1. PdCu2 (I4/mmm), neutral Cu-on-Pd antisite, 27-atom cell: HSEsol density of states within about 0.4 eV of the Fermi level 0.197 states/eV per atom
2. IrRuLa2P2O2 (P-4m2), neutral V(P) center, 32-atom supercell: HSE06 density of states within about 0.4 eV of the Fermi level 0.118 states/eV per atom
3. L12 Ni3Ge, Sc(Ni) center, 1/24 substitution: MS1 density of states within about 0.4 eV of the Fermi level 0.605 states/eV per atom
4. Ag2Au3Sr (P6/mmm): PBEsol density of states within about 0.4 eV of the Fermi level 0.385 states/eV per atom
5. SrMgPdGe2 (I-4m2), In substituting for Pd, 1 in 5: AM05 density of states within about 0.4 eV of the Fermi level 0.283 states/eV per atom
6. Al10NiMo (R-3): PBEsol density of states within about 0.4 eV of the Fermi level 0.496 states/eV per atom
7. CoTa2 (I4/mcm), Mo(Co) center, 1/8 substitution: HSE06 density of states within about 0.4 eV of the Fermi level 0.662 states/eV per atom
8. V2NbHfC4 (R3m), Mn(V) center (site 1 of 4), 25% Mn doping: MGGAC density of states within about 0.4 eV of the Fermi level 0.364 states/eV per atom, spin polarisation near the Fermi level -10.38 %, largest spin moment on one atom 2.759 μB